When a substrate-free HfO$_2$ film 6 cation layers thick, cut parallel to the ($\bar{1}$11) plane of the monoclinic P21/c crystal (bare, doped with 1 Si for Hf per 44 Å² cell, dopants in the outermost cation layer) is calculated with r2SCAN+rVV10 (remark: this method missed its lab check), the segregation energy from the film's middle (negative if favorable) is -1.114 eV per Si.

We ran r2SCAN on r2SCAN+rVV10 geometries on a vacuum-separated ZrO$_2$ (100) slab containing 6 cation planes and constructed from the non-centrosymmetric orthorhombic structure (space group Pca2_1) (polar axis c, 1×2 cell, bare, doped with 1 Si for Zr per 51 Å² cell, dopants in the outermost cation layer) (remark: the same calculation in r2SCAN+rVV10 missed its lab check; includes the doped film's leaving its phase with the dopants in the middle) and found that its segregation energy from the film's middle (negative if favorable) is -0.259 eV per Si.